DFT results

Task: estimate the HISS result for an O vacancy near the interface of orthorhombic Hf0.5Zr0.5O2(100) on amorphous Al2O3 (0.0 Å into the amorphous Al2O3 from interface 1, total charge 0, reaction: among the atoms of the O vacancy + H2, a step that breaks Al-H and Al-H and forms Zr-H and Hf-H) (remark: one path at one site in one model; not checked against measurements).
Answer: relative energy of the initial state (zero: separated neutral site and H<sub>2</sub> gas molecule) -1.40 eV

Q: What does DFT (r2SCAN) give for O-vacancy defect near the interface of an amorphous La<sub>2</sub>O<sub>3</sub> film on amorphous SiO<sub>2</sub> (0.5 Å into the amorphous La2O3 from interface 1, total charge 0, reaction: the O vacancy + H2 → 2 H on its cations) (remark: one path at one site in one model; not checked against measurements)?
A: The relative energy of the initial state (zero: separated neutral site and H<sub>2</sub> gas molecule) is 0.42 eV, the transition-state energy relative to the isolated neutral site and gas-phase H<sub>2</sub> is 0.54 eV and the final-state energy relative to the isolated neutral site and gas-phase H<sub>2</sub> is -0.50 eV.

Q: What does hybrid DFT (HSE06) give for V_O near the Si<sub>4</sub>O<sub>5</sub>N<sub>2</sub>/Si(001) interface (4.7 Å into the amorphous Si4O5N2 from interface 1, total charge 0, reaction: among the atoms of Si-Si + H2, a step that breaks H-H and forms Si-H and Si-H) (remark: one path at one site in one model; may include a change elsewhere in the stack; not checked against measurements)?
A: The relative energy of the initial state (zero: separated neutral site and H<sub>2</sub> gas molecule) is 0.18 eV and the final-state energy relative to the isolated neutral site and gas-phase H<sub>2</sub> is -2.57 eV.

Task: estimate the RPBE result for an O vacancy near the interface of nitrided SiO2 on Si(001) (0.2 Å into the amorphous SiO2 from interface 1, total charge 0, reaction: Si-Si + H2 → Si-H + H-Si) (remark: one path at one site in one model; an end point may not be fully relaxed; not checked against measurements).
Answer: relative energy of the initial state (zero: separated neutral site and H<sub>2</sub> gas molecule) 0.96 eV, transition-state energy relative to the isolated neutral site and gas-phase H<sub>2</sub> 2.35 eV and final-state energy relative to the isolated neutral site and gas-phase H<sub>2</sub> 0.77 eV

Q: What does r²SCAN+rVV10 give for V_O near the GeO<sub>2</sub>/Ge(001) interface (2.1 Å into the amorphous GeO2 from interface 1, total charge 0, reaction: Ge-Ge + H2 → Ge-H + H-Ge) (remark: one path at one site in one model; may include a change elsewhere in the stack; not checked against measurements)?
A: The relative energy of the initial state (zero: separated neutral site and H<sub>2</sub> gas molecule) is 0.08 eV, the transition-state energy relative to the isolated neutral site and gas-phase H<sub>2</sub> is 2.61 eV and the final-state energy relative to the isolated neutral site and gas-phase H<sub>2</sub> is 0.64 eV.

Task: estimate the RPBE result for an O vacancy near the interface between monoclinic HfO<sub>2</sub>(001) and amorphous SiO<sub>2</sub>, HfO<sub>2</sub> on top (2.2 Å into the amorphous SiO2 from interface 1, total charge 0, reaction: Si-Si + H2 → Si-H + H-Si) (remark: one path at one site in one model; an end point may not be fully relaxed; may include a change elsewhere in the stack; not checked against measurements).
Answer: relative energy of the initial state (zero: separated neutral site and H<sub>2</sub> gas molecule) 0.04 eV

Task: estimate the DFT (r2SCAN) result for O-vacancy defect near the interface between Al<sub>2</sub>O<sub>3</sub> and GaN(0001) (1.1 Å into the amorphous Al2O3 from interface 1, the Ga face, (0001), of GaN against Al2O3, total charge 0, reaction: the O vacancy + H2 → 2 H on its cations) (remark: one path at one site in one model; not checked against measurements).
Answer: relative energy of the initial state (zero: separated neutral site and H<sub>2</sub> gas molecule) 0.80 eV, transition-state energy relative to the isolated neutral site and gas-phase H<sub>2</sub> 1.20 eV and final-state energy relative to the isolated neutral site and gas-phase H<sub>2</sub> -0.62 eV

Task: estimate the RPBE result for O-vacancy defect near the interface of an amorphous HfO<sub>2</sub> film on amorphous In<sub>3</sub>GaZn<sub>2</sub>O<sub>8</sub> (1.2 Å into the amorphous In3GaZn2O8 from interface 1, total charge 0, reaction: the O vacancy + H2 → 2 H on its cations) (remark: one path at one site in one model; not checked against measurements).
Answer: relative energy of the initial state (zero: separated neutral site and H<sub>2</sub> gas molecule) 0.77 eV, transition-state energy relative to the isolated neutral site and gas-phase H<sub>2</sub> 2.22 eV and final-state energy relative to the isolated neutral site and gas-phase H<sub>2</sub> 0.76 eV